trigonal yttrium scandium nitride Y₂ScN₃ (P3̄m1, No. 164) by r²SCAN => mass density 5.40 g/cm3, signed distance to the hull of all other phases (positive above) 52 meV/atom, atomization energy per atom 6.42 eV per atom
triclinic Ti₂ON₂ (P1, No. 1) by r²SCAN => mass density 4.43 g/cm3, signed distance to the hull of all other phases (positive above) 59 meV/atom, atomization energy per atom 6.49 eV per atom
monoclinic sodium manganese tin oxide Na₂MnSnO₄ (P2/c, No. 13) by r2SCAN+U => mass density 4.97 g/cm3, signed distance to the hull of all other phases (positive above) 2 meV/atom
tetragonal Sr-Zn compound Sr₃Zn (P4/mmm, No. 123) by r2SCAN+rVV10 => mass density 3.32 g/cm3, signed distance to the hull of all other phases (positive above) 16 meV/atom, atomization energy per atom 1.96 eV per atom, density of states at the Fermi energy 0.80 per eV per atom
hexagonal lanthanum manganese gallium selenide La₃MnGaSe₇ (P6₃, No. 173) by r2SCAN+rVV10 => mass density 5.92 g/cm3, signed distance to the hull of all other phases (positive above) -32 meV/atom, atomization energy per atom 4.98 eV per atom
CuCd2GaSe2S2 (Cm) by r2SCAN+rVV10 => mass density 5.23 g/cm3, signed distance to the hull of all other phases (positive above) 124 meV/atom, atomization energy per atom 3.27 eV per atom
orthorhombic Th-Co-Ni compound ThCo₂Ni₃ (Cmmm, No. 65) by r²SCAN => mass density 10.47 g/cm3, signed distance to the hull of all other phases (positive above) 18 meV/atom, atomization energy per atom 5.10 eV per atom, density of states at the Fermi energy 0.80 per eV per atom
rhombohedral GdBrF₂ (R3̄m, No. 166) by r²SCAN => mass density 6.09 g/cm3, signed distance to the hull of all other phases (positive above) -3 meV/atom, atomization energy per atom 5.44 eV per atom
orthorhombic Cr-Pt compound CrPt₂ (Cmmm, No. 65) by r²SCAN => mass density 16.66 g/cm3, signed distance to the hull of all other phases (positive above) 25 meV/atom, atomization energy per atom 5.34 eV per atom, density of states at the Fermi energy 0.66 per eV per atom
Sr2Mn2O5 (Pbam) by r²SCAN => mass density 5.40 g/cm3, signed distance to the hull of all other phases (positive above) -24 meV/atom, atomization energy per atom 5.33 eV per atom
tetragonal Ba₂NiScAsO₃ (P4/nmm, No. 129) by r²SCAN => mass density 5.89 g/cm3, signed distance to the hull of all other phases (positive above) -37 meV/atom, atomization energy per atom 5.57 eV per atom, density of states at the Fermi energy 0.21 per eV per atom
Ti5Si2C3 (R-3m) by r²SCAN => mass density 4.46 g/cm3, signed distance to the hull of all other phases (positive above) 13 meV/atom, atomization energy per atom 6.46 eV per atom, density of states at the Fermi energy 0.28 per eV per atom